Calculated properties

| Compound | System | Method | Remark | Result |
|---|---|---|---|---|
| Cu(111) (clean surface) | reaction [C4H11O3Si]H* + HfCp(NMe2)3 → [C4H11O3Si]Hf(C5H5)(NMe2)2* + HNMe2 (HfCp(NMe2)3 = (cyclopentadienyl)tris(dimethylamido)hafnium) at a full inhibitor layer of butyltrihydroxysilane (bound by Si(nBu)(OH)3 → SiC4H11O3* + ½ H2; 5.4 per nm²), less one molecule per cell,, 1.48 nm² slab cell, gas phase at 10 Pa | transition-state theory on rev-vdW-DF2//r2SCAN+rVV10 | not checked against measurements; from a constrained structure, not a true saddle; the final products' energy is unknown; the reference layer relaxed to a lower form; with estimated vibrations | log10 of the net rate per site in s⁻¹, ignoring competing reactions (150 °C) -29.8; log10 of the net rate per site in s⁻¹, ignoring competing reactions (250 °C) -24.6; log10 of the net rate per site in s⁻¹, ignoring competing reactions (350 °C) -21.1 |
| a-SiO2 in the dried state (surface concentration of free OH: 1.4/nm²) with Si sites that are strained and exposed | reaction [C6H5N]H* + Hf(NMe2)4 → [C6H5N]Hf(NMe2)3* + HNMe2 (Hf(NMe2)4 = tetrakis(dimethylamido)hafnium) at a full inhibitor layer of aniline (bound by aniline → C6H6N* + H*; 1.4 per nm²), 1.45 nm² slab cell, gas phase at 10 Pa | transition-state theory on ωB97M-V//r2SCAN+rVV10 | not checked against measurements; a higher saddle may lie on the way; an unconfirmed saddle; one patch of a glass that a learned potential made; the slab has a lower form; with estimated vibrations | log10 of the net rate per site in s⁻¹, ignoring competing reactions (150 °C) -5.6; log10 of the net rate per site in s⁻¹, ignoring competing reactions (250 °C) -2.1; log10 of the net rate per site in s⁻¹, ignoring competing reactions (350 °C) -1.8 |
| clean TiN(100) surface | reaction Ru(cymene)(chd) → Ru(cymene)* + chd* (Ru(cymene)(chd) = (1,3-cyclohexadiene)(p-cymene)ruthenium) at a full inhibitor layer of butanethiol (bound by BuSH → C4H9S* + ½ H2; 5.6 per nm²), less one molecule per cell,, 1.78 nm² slab cell, gas phase at 10 Pa | transition-state theory on r2SCAN+rVV10 | not checked against measurements; from a constrained structure, not a true saddle; the final products' energy is unknown; the reference layer relaxed to a lower form; with estimated vibrations | log10 of the net rate per site in s⁻¹, ignoring competing reactions (150 °C) -98.1; log10 of the net rate per site in s⁻¹, ignoring competing reactions (250 °C) -79.8; log10 of the net rate per site in s⁻¹, ignoring competing reactions (350 °C) -67.4 |
| amorphous HfO2 surface with an OH density of 6.7 nm⁻² | reaction O-H* + HfCl4 → O-HfCl3* + HCl at a full inhibitor layer of 1-hexyne (bound by BuCCH + OH* → C6H9* + H2O; 5.0 per nm²), less one molecule per cell,, 1.19 nm² slab cell, gas phase at 10 Pa | transition-state theory on r2SCAN+rVV10 | not checked against measurements; from a constrained structure, not a true saddle; one patch of a glass that a learned potential made; the separated products may be too high; the true top may be higher; with estimated vibrations | log10 of the net rate per site in s⁻¹, ignoring competing reactions (150 °C) 3.6; log10 of the net rate per site in s⁻¹, ignoring competing reactions (250 °C) 2.8; log10 of the net rate per site in s⁻¹, ignoring competing reactions (350 °C) 2.1 |
| W(110) (clean surface) | reaction WOCl4 → WOCl3* + Cl* at a full inhibitor layer of aniline (bound by aniline → C6H6N* + ½ H2; 2.7 per nm²), 1.48 nm² slab cell, gas phase at 10 Pa | transition-state theory on optB88-vdW//r2SCAN+rVV10 | not checked against measurements; each molecule is taken to wait as the bound ion; from a constrained structure, not a true saddle; the adsorbed precursor is ionized, so this holds only at about one per cell; the product can fall back, so it assumes a further step that takes 1 s; with estimated vibrations | log10 of the net rate per site in s⁻¹, ignoring competing reactions (250 °C) -1.3; log10 of the net rate per site in s⁻¹, ignoring competing reactions (400 °C) -1.4; log10 of the net rate per site in s⁻¹, ignoring competing reactions (550 °C) -3.3 |
| bare Ru(0001) | reaction Hf(MeCp)2Me2 → HfC7H10* + C6H7* + CH3* (in which further bonds part too; Hf(MeCp)2Me2 = dimethylbis(methylcyclopentadienyl)hafnium), 1.57 nm² cell, gas at 10 Pa | transition-state theory on r2SCAN+rVV10 | this method missed its lab check on sticking probabilities; a higher saddle may lie on the way; a lower path may exist; other bonds change too; the adsorbed molecule has a nearly broken bond; the saddle may be that of another motion | log10 of the net rate per site in s⁻¹, ignoring competing reactions (150 °C) 4.1; log10 of the net rate per site in s⁻¹, ignoring competing reactions (250 °C) 4.1; log10 of the net rate per site in s⁻¹, ignoring competing reactions (350 °C) 4.0; log10 of the net rate per site in s⁻¹, ignoring competing reactions (450 °C) 4.0 |
| bare Mo(110) | reaction C2H5O* → C2H4 + OH* at a full inhibitor layer of ethanol (bound by EtOH → C2H5O* + ½ H2; 5.9 per nm²), 1.54 nm² cell | transition-state theory on r2SCAN+rVV10 | this method missed its lab check on layers' densities and losses; the loss may only thin the layer; the reference surface relaxed to a lower form; with estimated vibrations | log10 of the net rate per site in s⁻¹, ignoring competing reactions (150 °C) -7.4; log10 of the net rate per site in s⁻¹, ignoring competing reactions (250 °C) -3.1; log10 of the net rate per site in s⁻¹, ignoring competing reactions (350 °C) -0.3; log10 of the net rate per site in s⁻¹, ignoring competing reactions (450 °C) 1.6 |